Calculations on cleavage through a sheet of interstitial He in the (111) plane of iridium (Fm-3m, no. 225) (3.91 He atoms/nm² (1 per 4 primitive surface cells), charge-neutral supercell, cleaved between atomic layers 2.22 Å apart) with r²SCAN yield a traction at a rigid opening displacement of 0.25 Å of 19.7 GPa, a traction at a rigid opening displacement of 0.45 Å of 22.3 GPa, a traction at a rigid opening displacement of 0.65 Å of 20.4 GPa, a traction at a rigid opening displacement of 0.9 Å of 16.2 GPa, a traction at a rigid opening displacement of 1.4 Å of 8.90 GPa and a traction at a rigid opening displacement of 2.2 Å of 3.05 GPa.